Computed values

Co(0001) bearing 4.8 terrace Cl per nm², etch step *CoCl + *Cl → CoCl2(g) (the Co is an adatom, and takes Cl from the terrace), 0.84 nm² cell by RPBE//r2SCAN+rVV10 (remark: not checked against measurements; a lower path may exist; the open-shell product is less sure; the saddle may be that of another motion) -> overall activation barrier including product desorption (maximum energy increase from any state to a subsequent one) 1.68 eV
LiF(100), ligand transfer F* + SiI(CH3)3 → I* + SiF(CH3)3, which hands I to a top Li atom (originally bonded to 5 F), 1.18 nm² cell by r2SCAN+rVV10 (remark: this method missed its lab check on barriers; the product has a lower form) -> overall activation barrier including product desorption (maximum energy increase from any state to a subsequent one) 1.59 eV
HfF4(100), ligand transfer F* + SiHCl(CH3)2 → Cl* + SiHF(CH3)2, which hands Cl to a top Hf atom (originally bonded to 6 F), 1.52 nm² cell by ωB97M-V//r2SCAN+rVV10 (remark: r2SCAN+rVV10 missed its lab check on barriers; a more strongly bound state lies off this path) -> overall activation barrier including product desorption (maximum energy increase from any state to a subsequent one) 0.94 eV
S diffusion into the Cu(100) surface, 1.7 S atoms/nm², from its most stable site on the surface to that 2.15 to 4.3 Å deep by r2SCAN+rVV10 on rescaled rev-vdW-DF2 geometries (remark: not checked against measurements; the saddle leads to a state with a displaced host atom) -> overall barrier height excluding zero-point energy 4.80 eV
outward diffusion of N at the Ru(10-11) surface, 1.5 N atoms/nm², from its most stable site up to 2.15 Å deep to that on the surface by BEEF-vdW on rescaled rev-vdW-DF2 geometries (remark: the same calculation in rev-vdW-DF2 missed its lab check) -> overall barrier height excluding zero-point energy 0.12 eV
(2×1) dimer reconstruction of silicon (100) bearing one chemisorbed hydrogen atom on each dimer atom, reaction Si-H* + Cu(hfac)(vtms) → Si-Cu(vtms)* + Hhfac (ligand exchange on a hydrogen-ended surface; vtms = vinyltrimethylsilane), 1.18 nm² cell by RPBE//r2SCAN+rVV10 (remark: not checked against measurements) -> overall Ea (max. rise from any state to a later state, incl. desorption) 1.92 eV
outward hopping of C atoms at the stepped (211) facet of Rh, 1.4 C atoms/nm², from its most stable site up to 2.15 Å deep to that on the surface by rev-vdW-DF2 (remark: this method missed its lab check) -> overall barrier height excluding zero-point energy 0.85 eV, zero-point energy (ZPE) contribution to the activation barrier -0.01 eV, pre-exponential factor at 300 °C 7e+12 s⁻¹
Nb(110) with 0.8 Br per nm² on its terrace, etch step *NbBr2 + *Br → NbBr3(g) (the Nb is an adatom, and takes Br from the terrace), 1.23 nm² cell by RPBE//r2SCAN+rVV10 (remark: not checked against measurements; a higher saddle may lie on the way; the open-shell product is less sure) -> overall activation barrier including product desorption (maximum energy increase from any state to a subsequent one) 4.25 eV
adsorbate-free β-Ga2O3(010), etch step *Ga + *OH + HBr(g) → *Ga-Br + H2O(g) (HBr turning OH into H2O; once the site has reacted with 1 HBr), 1.37 nm² cell by r2SCAN+rVV10 (remark: not checked against measurements; a barrierless path may exist; a higher saddle may lie on the way; includes a rearrangement after desorption; the barrier may be largely the molecule's release from another site; the surface is metastable, as it has a lower form) -> overall Ea (max. rise from any state to a later one, incl. desorption) 1.37 eV
OH-terminated α-Al2O3(0001) (hydroxylated, 15.3 bridging groups per nm²), etch step *Al + *OH + HF(g) + H2O(g) → *Al-F + H2O(g) + H2O(g) (HF turning OH into H2O, with H2O as the proton's relay), 1.37 nm² cell by HSE06-D3(BJ)//r2SCAN+rVV10 (remark: not checked against measurements; a better way to the gas may need less; a lower path may exist; a surface atom is also pulled from its site) -> overall activation barrier including product desorption (maximum energy increase from any state to a subsequent one) 3.26 eV
otherwise H-covered InN(0001), reaction SiH3* + H* → SiH4(g) (recombinative desorption) at two neighbouring top atoms (In-SiH3 and In-H), H on three top atoms in four, 1.30 nm² cell by rev-vdW-DF2//r2SCAN+rVV10 (remark: r2SCAN+rVV10 missed its lab check on barriers) -> effective energy barrier including the desorption step (largest climb from any state to any later state) 1.06 eV
O diffusion into the W(110) surface, the most weakly bound atom of an adsorbed layer of 10.5 O atoms/nm² (6 per cell), with the others left on the surface, from its most stable site on the surface to that up to 2.15 Å deep by rev-vdW-DF2 (remark: not checked against measurements; the saddle leads to a state with another adatom moved) -> overall barrier height excluding zero-point energy 3.76 eV
B diffusion into the stepped Ir(211) surface, 1.4 B atoms/nm², from its most stable site up to 2.15 Å deep to that 2.15 to 4.3 Å deep by BEEF-vdW on rescaled rev-vdW-DF2 geometries (remark: not checked against measurements) -> overall barrier height excluding zero-point energy 2.35 eV
Ti(0001) with 0.8 Br per nm² on its terrace, etch step *TiBr + *Br → TiBr2(g) (the Ti is an adatom, and takes Br from the terrace), 1.19 nm² cell by r2SCAN+rVV10 (remark: not checked against measurements; a higher saddle may lie on the way; a lower path may exist; other bonds change too; r2SCAN+rVV10's magnetism here may be an artefact; the open-shell product is less sure) -> overall activation barrier including product desorption (maximum energy increase from any state to a subsequent one) 4.78 eV
hydroxylated wurtzite ZnO(0001) (5.6 nm⁻² bridging OH), etch step *Zn + *OH + HF(g) + NH3(g) → *Zn-F + H2O(g) + NH3(g) (HF turning OH into H2O, with NH3 as the proton's relay), 1.08 nm² cell by RPBE//r2SCAN+rVV10 (remark: not checked against measurements; a better way to the gas may need less; a higher saddle may lie on the way; a lower path may exist; the polar slab has an unscreened field; the saddle covers only a later part of the step) -> overall Ea (max. rise from any state to a later one, incl. desorption) 1.05 eV
N diffusion into the Pt(111) surface, the most weakly bound atom of an adsorbed layer of 10.6 N atoms/nm² (5 per cell), with the others left on the surface, from its most stable site on the surface to that up to 2.15 Å deep by rev-vdW-DF2 (remark: not checked against measurements; metastable, as a structure with two adatoms bonded lies lower) -> overall barrier height excluding zero-point energy 1.56 eV, zero-point energy (ZPE) contribution to the activation barrier -0.02 eV, pre-exponential factor at 300 °C 7.4e+12 s⁻¹